- Sn4Mn4La3Sr in P4/nmm: r2SCAN meta-GGA volume 26.9 Å³/atom
- ordered K2AgIn0.5Al0.5As2 in C2/m: r2SCAN meta-GGA volume 26.3 Å³/atom
- TaHf2ScO8 in Immm: PBE0 volume 12.2 Å³/atom
- CdYLa8 in P4/m: r2SCAN meta-GGA volume 35.1 Å³/atom
- Cd2Si3Se7S in P1: r2SCAN meta-GGA volume 26.6 Å³/atom
- Be2Ru in P-62m: r2SCAN meta-GGA volume 10.5 Å³/atom
- SrGe3Se4 in R3m: B3LYP volume 29.2 Å³/atom
- Sc2TeS in P63/mmc: r2SCAN meta-GGA volume 21.0 Å³/atom
- HfCuTlS3 in Pnma: r2SCAN meta-GGA volume 22.3 Å³/atom
- Nb3V5O20 in P4: r2SCAN meta-GGA volume 12.9 Å³/atom
- W2RuTe4 in P-1: r2SCAN+rVV10 volume 25.2 Å³/atom
- MgGa2N2 in R-3m: r2SCAN meta-GGA volume 11.6 Å³/atom
- VTaCu2Li4S8 in P-4m2: r2SCAN meta-GGA volume 24.4 Å³/atom
- InBiS3 in Pnma: r2SCAN meta-GGA volume 24.5 Å³/atom
- ZrHf2MgN4 in I4/mmm: r2SCAN meta-GGA volume 11.4 Å³/atom
- ordered HgW1.5Mo0.5Se3S in P-3m1: r2SCAN+rVV10 volume 21.0 Å³/atom